ScNiSn intermetallic (Pnma, #62), (100) facet, 13.2 Å film by DFT-r2SCAN -> γ<sub>surf</sub> 1.6 J/m2
In<sub>7</sub>P<sub>4</sub>As<sub>3</sub> (Cm, #8), Hg incorporated on the In sublattice (Hg<sub>In</sub>) (site 3 of 7), 14.3% Hg by DFT-PBEsol -> calculated HOMO-LUMO gap 0.000 eV
TiMo<sub>3</sub>S<sub>2</sub>Se<sub>6</sub> (P3m1, #156) by rVV10 -> density of states within about 0.4 eV of the Fermi energy 0.172 states/eV per atom
Sc<sub>3</sub>Au<sub>2</sub>AlZn<sub>3</sub> intermetallic (Cm, #8) by MACE-MPA-0 (machine-learned potential) -> polycrystalline shear modulus in the Voigt-Reuss-Hill approximation 39.26 GPa, E<sub>VRH</sub> 101.7 GPa, highest Gamma-point phonon wavenumber of the calculated cell 296.0 1/cm, Poisson's ratio from the Hill-averaged bulk and shear moduli 0.295, longitudinal wave velocity of the polycrystalline aggregate 4.212 km s⁻¹, transverse elastic wave velocity in the polycrystal 2.270 km s⁻¹
SrPt3 (R-3m) by DFT-PBEsol -> density of states within about 0.4 eV of the Fermi energy 0.578 states/eV per atom
ScIn intermetallic (P4/mmm, #123), Zr incorporated on the Sc sublattice (Zr<sub>Sc</sub>), 1 in 16 by DFT-HSE06 -> density of states within about 0.4 eV of the Fermi energy 0.623 states/eV per atom
MgYPdAg intermetallic (F-43m, #216) by DFT-PBEsol -> wavenumber of the lowest-lying optical phonon at the Brillouin zone centre (negative if imaginary) 72.20 1/cm
Zr6Al2P (P-62m) by DFT-HSE06 -> mean atomic volume 20 Å³ per atom
TaMo intermetallic (C2/m, #12), (100) facet, 7.9 Å film by MS0 -> work function 3.9 eV
NbV<sub>2</sub> intermetallic (Fd-3m, #227), W incorporated on the Nb sublattice (W<sub>Nb</sub>), 1 in 8 by rSCAN -> density of states within about 0.4 eV of the Fermi energy 1.190 states/eV per atom
barium strontium tin telluride BaSr<sub>5</sub>Sn<sub>2</sub>Te<sub>8</sub> (Amm2, #38) by PBEsol0 -> calculated energy band gap 2.0 eV
Mg2HgZnS4 (R3m), Se substituting for S (next to 4 Mg), 25% Se by DFT-HSE06 -> lattice parameter a 4.052 angstrom, cell parameter along the c axis 39.94 angstrom, average distance from the dopant site to its 4 nearest neighbors 2.541 angstrom, volumetric strain based on volume per atom 3.855 %
ordered MoS<sub>0.5</sub>Te<sub>1.5</sub> (C2/m, #12), two-dimensional crystal, 2 layers by HLE17 -> ionization potential (IP) 5.6 eV
HfNb<sub>2</sub>Mo<sub>8</sub> intermetallic (C2/m, #12) by DFT-r2SCAN -> mean atomic volume 16 Å³ per atom
Ag<sub>2</sub>In intermetallic (I4<sub>1</sub>/amd, #141), (001) facet, 12.6 Å film by DFT-r2SCAN -> density of states within about 0.2 eV of the Fermi energy 0.349 states/eV per atom
gallium aluminum phosphide Ga<sub>4</sub>Al<sub>3</sub>P<sub>7</sub> (I-4m2, #119) by GFN1-xTB (tight binding) -> polycrystalline shear modulus in the Voigt-Reuss-Hill approximation 38.38 GPa, E<sub>VRH</sub> 97.15 GPa, elastic stiffness c11 127.0 GPa, elastic stiffness c12 28.73 GPa, elastic stiffness c13 51.61 GPa, elastic stiffness c33 103.6 GPa
zircon-type ZrSiO<sub>4</sub>, Mo incorporated on the Zr sublattice (Mo<sub>Zr</sub>), 1 in 6 by DFT-HSE06 -> calculated largest gap near E<sub>F</sub> 1.405 eV, calculated HOMO-LUMO gap 1.325 eV, net magnetic moment of the simulation cell (spin only) 2 Bohr magnetons, largest atomic spin magnetic moment 1.713 Bohr magnetons [measured: undoped ZrSiO4 (body-centred tetragonal, I41/amd): band gap = 6.5 eV (approximate)]
titanium gallium fluoride TiGaF<sub>5</sub> (C2/c, #15), La incorporated on the Ti sublattice (La<sub>Ti</sub>), 1 in 4 by DFT-PBEsol (remark: doubtful) -> net magnetic moment of the simulation cell (spin only) 1 Bohr magnetons
zirconium monophosphide (R3m, #160), S incorporated on the P sublattice (S<sub>P</sub>) (site 2 of 2), 1 in 14 by AM05 -> density of states within about 0.4 eV of the Fermi energy 0.332 states/eV per atom
(101) ordered W<sub>0.1</sub>Mo<sub>0.9</sub> surface (P4/mmm, #123), 9.2 Å film by DFT-PBEsol -> work function 3.9 eV
cobalt iodide CoI<sub>3</sub> (R-3, #148), two-dimensional crystal, 1 layer by DFT-r2SCAN (remark: doubtful) -> CBM effective mass 7.08 m0
scandium gallium aluminum nitride Sc<sub>4</sub>GaAl<sub>3</sub>N<sub>8</sub> (Cm, #8), P incorporated on the N sublattice (P<sub>N</sub>) (site 6 of 8), 1 in 24 by DFT-HSE06 -> lattice parameter a 11.89 angstrom, unit-cell parameter b 3.330 angstrom, cell parameter along the c axis 11.82 angstrom, average distance from the dopant site to its 4 nearest neighbors 2.397 angstrom, volumetric strain based on volume per atom 4.307 %
titanium aluminum nitride TiAl<sub>3</sub>N<sub>4</sub> (I4/mmm, #139), neutral Al vacancy (V<sub>Al</sub>) (site 1 of 2), 40-atom cell by HISS -> density of states within about 0.4 eV of the Fermi energy 0.148 states/eV per atom
Ge<sub>3</sub>Zr<sub>2</sub>TiO<sub>9</sub> (P3, #143), B incorporated on the Ge sublattice (B<sub>Ge</sub>) (site 2 of 3), 1 in 9 by DFT-PBEsol -> net magnetic moment of the simulation cell (spin only) 1 Bohr magnetons, largest atomic spin magnetic moment 0.192 Bohr magnetons